Simulation summary

Q: What does DFT (r2SCAN) give for InAu₁₂Pd₃ (P4/mmm)?
A: The plasma frequency is 6.15 eV, the rms Fermi velocity is 9.73 ×10⁵ m/s, the resistivity times mean free path is 13.5 ×10⁻¹⁶ Ω m², the lowest plasma frequency is 5.88 eV, the highest plasma frequency is 6.29 eV and the resistivity times mean free path along best axis is 12.8 ×10⁻¹⁶ Ω m².

Q: What does r2SCAN+rVV10 give for Ta2NiS6 (C2/m)?
A: The plasma frequency is 1.36 eV, the rms Fermi velocity is 2.97 ×10⁵ m/s, the resistivity times mean free path is 89.9 ×10⁻¹⁶ Ω m², the lowest plasma frequency is 0.20 eV, the highest plasma frequency is 2.20 eV and the resistivity times mean free path along best axis is 35.9 ×10⁻¹⁶ Ω m².

Q: What does r2SCAN+rVV10 give for PdBa₂As₂ (C2/m)?
A: The plasma frequency is 1.99 eV, the rms Fermi velocity is 3.13 ×10⁵ m/s, the resistivity times mean free path is 44.3 ×10⁻¹⁶ Ω m², the lowest plasma frequency is 0.90 eV, the highest plasma frequency is 3.07 eV and the resistivity times mean free path along best axis is 21.9 ×10⁻¹⁶ Ω m².

Q: What does DFT (r2SCAN) give for La5RhAu2N (Cmc21)?
A: The plasma frequency is 1.62 eV, the rms Fermi velocity is 2.17 ×10⁵ m/s, the resistivity times mean free path is 45.7 ×10⁻¹⁶ Ω m², the lowest plasma frequency is 1.24 eV, the highest plasma frequency is 1.82 eV and the resistivity times mean free path along best axis is 36.5 ×10⁻¹⁶ Ω m².

Task: estimate the DFT (r2SCAN) result for Pt9CuAl2 (P4/mmm).
Answer: plasma frequency 5.12 eV, rms Fermi velocity 4.15 ×10⁵ m/s, resistivity times mean free path 8.65 ×10⁻¹⁶ Ω m², lowest plasma frequency 4.47 eV, highest plasma frequency 5.42 eV and resistivity times mean free path along best axis 7.80 ×10⁻¹⁶ Ω m²

Q: What does DFT (r2SCAN) give for Pt₂Mg₃ (C2/m)?
A: The plasma frequency is 5.50 eV, the rms Fermi velocity is 7.92 ×10⁵ m/s, the resistivity times mean free path is 13.6 ×10⁻¹⁶ Ω m², the lowest plasma frequency is 5.19 eV, the highest plasma frequency is 5.72 eV and the resistivity times mean free path along best axis is 12.8 ×10⁻¹⁶ Ω m².

Q: What does DFT (r2SCAN) give for Ir₄RhMn (C2/m)?
A: The plasma frequency is 3.31 eV, the rms Fermi velocity is 2.59 ×10⁵ m/s, the resistivity times mean free path is 13.0 ×10⁻¹⁶ Ω m², the lowest plasma frequency is 3.04 eV, the highest plasma frequency is 3.65 eV and the resistivity times mean free path along best axis is 11.2 ×10⁻¹⁶ Ω m².

Task: estimate the DFT (r2SCAN) result for ZnRh₂Nb (Pmmn).
Answer: plasma frequency 4.22 eV, rms Fermi velocity 4.16 ×10⁵ m/s, resistivity times mean free path 12.5 ×10⁻¹⁶ Ω m², lowest plasma frequency 3.27 eV, highest plasma frequency 5.18 eV and resistivity times mean free path along best axis 8.29 ×10⁻¹⁶ Ω m²

Task: estimate the DFT (r2SCAN) result for AlIr₂Ca₂ (Immm).
Answer: plasma frequency 4.11 eV, rms Fermi velocity 6.50 ×10⁵ m/s, resistivity times mean free path 20.1 ×10⁻¹⁶ Ω m², lowest plasma frequency 2.82 eV, highest plasma frequency 4.70 eV and resistivity times mean free path along best axis 16.7 ×10⁻¹⁶ Ω m²

Task: estimate the DFT (r2SCAN) result for Heusler SnPd₂Dy.
Answer: plasma frequency 4.61 eV, rms Fermi velocity 5.83 ×10⁵ m/s and resistivity times mean free path 14.3 ×10⁻¹⁶ Ω m²

Q: What does DFT (r2SCAN) give for FeNb₆As₂ (P6̄2m)?
A: The plasma frequency is 2.60 eV, the rms Fermi velocity is 2.48 ×10⁵ m/s, the resistivity times mean free path is 19.6 ×10⁻¹⁶ Ω m², the lowest plasma frequency is 2.54 eV, the highest plasma frequency is 2.73 eV and the resistivity times mean free path along best axis is 18.8 ×10⁻¹⁶ Ω m².

Task: estimate the r2SCAN+rVV10 result for Ag2InSe2S (Cc).
Answer: plasma frequency 2.27 eV, rms Fermi velocity 3.12 ×10⁵ m/s, resistivity times mean free path 32.1 ×10⁻¹⁶ Ω m², lowest plasma frequency 2.02 eV, highest plasma frequency 2.69 eV and resistivity times mean free path along best axis 22.8 ×10⁻¹⁶ Ω m²

Task: estimate the DFT (r2SCAN) result for Os₂Sm₃O₁₀ (P1̄).
Answer: plasma frequency 0.56 eV, rms Fermi velocity 0.88 ×10⁵ m/s, resistivity times mean free path 144 ×10⁻¹⁶ Ω m², lowest plasma frequency 0.41 eV, highest plasma frequency 0.73 eV and resistivity times mean free path along best axis 90.0 ×10⁻¹⁶ Ω m²

Task: estimate the DFT (r2SCAN) result for Ga₈AuMg₂ (P4/mmm).
Answer: plasma frequency 7.53 eV, rms Fermi velocity 10.5 ×10⁵ m/s, resistivity times mean free path 9.63 ×10⁻¹⁶ Ω m², lowest plasma frequency 6.76 eV, highest plasma frequency 7.88 eV and resistivity times mean free path along best axis 8.97 ×10⁻¹⁶ Ω m²

Task: estimate the DFT (r2SCAN) result for AlCu₅ (Amm2).
Answer: plasma frequency 6.75 eV, rms Fermi velocity 8.97 ×10⁵ m/s, resistivity times mean free path 10.4 ×10⁻¹⁶ Ω m², lowest plasma frequency 5.76 eV, highest plasma frequency 7.80 eV and resistivity times mean free path along best axis 7.84 ×10⁻¹⁶ Ω m²

Q: What does DFT (r2SCAN) give for RhRuHfMg (F4̄3m)?
A: The plasma frequency is 5.85 eV, the rms Fermi velocity is 6.11 ×10⁵ m/s and the resistivity times mean free path is 9.24 ×10⁻¹⁶ Ω m².

Task: estimate the DFT (r2SCAN) result for Mg2Ag4Zn3 (C2/m).
Answer: plasma frequency 7.75 eV, rms Fermi velocity 12.5 ×10⁵ m/s, resistivity times mean free path 10.5 ×10⁻¹⁶ Ω m², lowest plasma frequency 6.89 eV, highest plasma frequency 8.20 eV and resistivity times mean free path along best axis 9.57 ×10⁻¹⁶ Ω m²

Task: estimate the DFT (r2SCAN) result for InAgPdMg (F4̄3m).
Answer: plasma frequency 8.19 eV, rms Fermi velocity 12.6 ×10⁵ m/s and resistivity times mean free path 9.32 ×10⁻¹⁶ Ω m²

Q: What does DFT (r2SCAN) give for Ni₅Sc₁₂Sb (Immm)?
A: The plasma frequency is 1.68 eV, the rms Fermi velocity is 1.67 ×10⁵ m/s, the resistivity times mean free path is 33.4 ×10⁻¹⁶ Ω m², the lowest plasma frequency is 1.45 eV, the highest plasma frequency is 1.93 eV and the resistivity times mean free path along best axis is 29.7 ×10⁻¹⁶ Ω m².

Task: estimate the DFT (r2SCAN) result for ScGa2Sn (P4/mmm).
Answer: plasma frequency 7.21 eV, rms Fermi velocity 9.29 ×10⁵ m/s, resistivity times mean free path 9.52 ×10⁻¹⁶ Ω m², lowest plasma frequency 6.96 eV, highest plasma frequency 7.32 eV and resistivity times mean free path along best axis 9.40 ×10⁻¹⁶ Ω m²

Task: estimate the DFT (r2SCAN) result for Sc2RuZn3 (R-3m).
Answer: plasma frequency 4.58 eV, rms Fermi velocity 4.83 ×10⁵ m/s, resistivity times mean free path 11.7 ×10⁻¹⁶ Ω m², lowest plasma frequency 3.92 eV, highest plasma frequency 4.87 eV and resistivity times mean free path along best axis 10.3 ×10⁻¹⁶ Ω m²

Q: What does DFT (r2SCAN) give for CoCrP (Pnma)?
A: The plasma frequency is 1.63 eV, the rms Fermi velocity is 1.58 ×10⁵ m/s, the resistivity times mean free path is 31.8 ×10⁻¹⁶ Ω m², the lowest plasma frequency is 1.01 eV, the highest plasma frequency is 2.31 eV and the resistivity times mean free path along best axis is 17.0 ×10⁻¹⁶ Ω m².

Q: What does DFT (r2SCAN) give for PdPt4Cu4 (I4/mmm)?
A: The plasma frequency is 5.41 eV, the rms Fermi velocity is 5.22 ×10⁵ m/s, the resistivity times mean free path is 9.74 ×10⁻¹⁶ Ω m², the lowest plasma frequency is 5.17 eV, the highest plasma frequency is 5.87 eV and the resistivity times mean free path along best axis is 8.67 ×10⁻¹⁶ Ω m².

Q: What does DFT (r2SCAN) give for Al₂ZrY (Pmmm)?
A: The plasma frequency is 3.35 eV, the rms Fermi velocity is 3.95 ×10⁵ m/s, the resistivity times mean free path is 19.0 ×10⁻¹⁶ Ω m², the lowest plasma frequency is 3.15 eV, the highest plasma frequency is 3.72 eV and the resistivity times mean free path along best axis is 14.5 ×10⁻¹⁶ Ω m².

Q: What does DFT (r2SCAN) give for Al₅IrCr (P4/mmm)?
A: The plasma frequency is 4.79 eV, the rms Fermi velocity is 6.01 ×10⁵ m/s, the resistivity times mean free path is 14.4 ×10⁻¹⁶ Ω m², the lowest plasma frequency is 3.79 eV, the highest plasma frequency is 5.22 eV and the resistivity times mean free path along best axis is 12.3 ×10⁻¹⁶ Ω m².

Task: estimate the DFT (r2SCAN) result for MoCaB₄ (P6/mmm).
Answer: plasma frequency 4.63 eV, rms Fermi velocity 6.49 ×10⁵ m/s, resistivity times mean free path 15.2 ×10⁻¹⁶ Ω m², lowest plasma frequency 2.58 eV, highest plasma frequency 5.37 eV and resistivity times mean free path along best axis 11.5 ×10⁻¹⁶ Ω m²

Task: estimate the DFT (r2SCAN) result for Zr₄FeS₈ (C2/m).
Answer: plasma frequency 1.81 eV, rms Fermi velocity 2.68 ×10⁵ m/s, resistivity times mean free path 44.4 ×10⁻¹⁶ Ω m², lowest plasma frequency 1.17 eV, highest plasma frequency 2.24 eV and resistivity times mean free path along best axis 29.9 ×10⁻¹⁶ Ω m²

Task: estimate the DFT (r2SCAN) result for Zn₂LaGe₂ (I4/mmm).
Answer: plasma frequency 6.47 eV, rms Fermi velocity 10.7 ×10⁵ m/s, resistivity times mean free path 13.3 ×10⁻¹⁶ Ω m², lowest plasma frequency 2.80 eV, highest plasma frequency 7.67 eV and resistivity times mean free path along best axis 9.71 ×10⁻¹⁶ Ω m²

Task: estimate the DFT (r2SCAN) result for YSc2AuO (P4/mmm).
Answer: plasma frequency 2.65 eV, rms Fermi velocity 2.51 ×10⁵ m/s, resistivity times mean free path 19.5 ×10⁻¹⁶ Ω m², lowest plasma frequency 2.59 eV, highest plasma frequency 2.77 eV and resistivity times mean free path along best axis 18.8 ×10⁻¹⁶ Ω m²

Task: estimate the DFT (r2SCAN) result for InZrHfMg (P4/nmm).
Answer: plasma frequency 2.82 eV, rms Fermi velocity 3.16 ×10⁵ m/s, resistivity times mean free path 20.6 ×10⁻¹⁶ Ω m², lowest plasma frequency 2.63 eV, highest plasma frequency 2.91 eV and resistivity times mean free path along best axis 20.1 ×10⁻¹⁶ Ω m²

Q: What does DFT (r2SCAN) give for Ag₆BaGe₂ (P4/mmm)?
A: The plasma frequency is 5.07 eV, the rms Fermi velocity is 8.44 ×10⁵ m/s, the resistivity times mean free path is 16.8 ×10⁻¹⁶ Ω m², the lowest plasma frequency is 4.92 eV, the highest plasma frequency is 5.36 eV and the resistivity times mean free path along best axis is 16.3 ×10⁻¹⁶ Ω m².

Q: What does r2SCAN+rVV10 give for GaY₈Ge₃Se₄ (R3̄m)?
A: The plasma frequency is 2.02 eV, the rms Fermi velocity is 2.81 ×10⁵ m/s, the resistivity times mean free path is 37.6 ×10⁻¹⁶ Ω m², the lowest plasma frequency is 1.48 eV, the highest plasma frequency is 2.25 eV and the resistivity times mean free path along best axis is 30.2 ×10⁻¹⁶ Ω m².